Simulation summary

Crystal, Space group, System, Theory, Remark, Calculated band gap [eV], expt.
Ca3Ge0.762Sn0.238O, No. 221, random solid solution, HSE06 hybrid DFT, -, 0.45, -
Bi1.267Ga0.733Te3, R-3m, random alloy, HSE06 hybrid DFT, "The cell didn't keep the structure that is given, since its atoms moved up to 1.1 Å from their sites, so its values are those of a distorted form", 1.31, -
Cu1.9P0.1O, No. 224, random solid solution, HSE06 hybrid DFT, "The cell didn't keep the structure that is given, since its atoms moved up to 1.1 Å from their sites, so its values are those of a distorted form", 0.57, -
α-bismuth tantalate, -, -, r2SCAN meta-GGA, -, 3.54, BiTaO4 (phase not stated): band gap 2.7 eV
Fe0.25Zn0.75Ta2O6, No. 136, random solid solution, HSE06 hybrid DFT, -, 2.66, -
InSbS2, R-3m, -, r²SCAN+rVV10, -, 0.00, -
Pb0.745Sr0.255S, No. 225, random solid solution, HSE06 hybrid DFT, -, 1.77, -
Tb6Er2YSc3, C2/m, -, r2SCAN meta-GGA, 4f levels left out, 0.00, -